Ge7Si5 (P3m1), neutral Ge vacancy defect (site 5 of 7), 48-atom cell
functional: r2SCAN meta-GGA
mean outward relaxation of the nearest neighbours around the defect: -0.241 Å
largest displacement of a host atom: 0.270 Å

ordered ZnSe0.5Te0.5 (R3m), neutral Zn vacancy defect (next to 1 Se and 3 Te), 28-atom cell
functional: DFT (PBEsol)
mean outward relaxation of the nearest neighbours around the defect: -0.251 Å
largest displacement of a host atom: 0.293 Å

ordered In0.2Ga0.6Al0.2As (Cm), neutral Ga vacancy defect (site 3 of 3), 30-atom cell
functional: DFT (PBE)
mean outward relaxation of the nearest neighbours around the defect: -0.171 Å
largest displacement of a host atom: 0.188 Å

ordered Zr0.5Ti0.5N (R-3m), neutral Zr-on-Ti antisite, 28-atom cell
functional: DFT (PBE)
mean outward relaxation of the nearest neighbours around the defect: 0.053 Å
largest displacement of a host atom: 0.053 Å

gallium antimonide (I-4m2), neutral Sb-on-Ga antisite, 32-atom cell
functional: r2SCAN meta-GGA
mean outward relaxation of the nearest neighbours around the defect: 0.118 Å
largest displacement of a host atom: 0.330 Å

In4Al2As5Sb (Cm), neutral In-on-Al antisite (next to 4 As), 36-atom cell
functional: r2SCAN meta-GGA
mean outward relaxation of the nearest neighbours around the defect: 0.144 Å
largest displacement of a host atom: 0.156 Å

TiTa3C4 (Pm-3m), neutral C vacancy defect (next to 6 Ta), 32-atom cell
functional: DFT (PBE)
mean outward relaxation of the nearest neighbours around the defect: 0.091 Å
largest displacement of a host atom: 0.091 Å

B2 cobalt aluminide, neutral Al vacancy defect, 32-atom cell
functional: DFT (PBE)
mean outward relaxation of the nearest neighbours around the defect: -0.008 Å
largest displacement of a host atom: 0.039 Å

LuNaSSe (I41md), neutral Na-on-Lu antisite, 32-atom cell
functional: r2SCAN meta-GGA
mean outward relaxation of the nearest neighbours around the defect: 0.110 Å
largest displacement of a host atom: 0.185 Å

CaMg3O8 (R-3), neutral Ca-on-Mg antisite, 24-atom cell
functional: DFT-LDA
mean outward relaxation of the nearest neighbours around the defect: 0.161 Å
largest displacement of a host atom: 0.450 Å

Al6MoNb (P4/mmm), neutral Al vacancy defect (next to 8 Al and 4 Nb), 32-atom cell
functional: DFT (PBE)
mean outward relaxation of the nearest neighbours around the defect: -0.046 Å
largest displacement of a host atom: 0.086 Å

W2Mo2Se7Te (P3m1), neutral Mo vacancy (next to 6 Se), 36-atom cell
functional: PBE+D3(BJ)
mean outward relaxation of the nearest neighbours around the defect: -0.018 Å
largest displacement of a host atom: 0.051 Å